Computed values

Task: estimate the HSE06+D3(BJ)//r2SCAN+rVV10 result for bare β-Si3N4(0001) (remark: the surface is metastable, as it has a lower form; a thin slab's edges, which may be those of its other face).
Answer: valence band maximum relative to the vacuum level -6.75 eV and conduction band minimum relative to the vacuum level -3.02 eV